First-principles data

We ran DD-PBE0 on HSE06 geometries on interstitial hydrogen in zinc-blende SiGe [F-43m, #216] (ordered alloy, q = 0, S = 1/2, approximately C_3v symmetry) (remark: this charge is never the stable one; probably depends on the cell's size; sensitive to the k-mesh) and found that its net spin on all the Ge atoms is 0.54 electrons, its net spin on all the H atoms is 0.03 electrons and its net spin on all the Si atoms is 0.43 electrons. We ran hybrid DFT (HSE06) on oxygen-site nitrogen in quartz-type germania (defect charge 0, electron spin 1/2, point symmetry ~C1) and found that its net spin on all the Ge atoms is 0.00 electrons, its net spin on all the N atoms is 0.92 electrons and its net spin on all the O atoms is 0.07 electrons.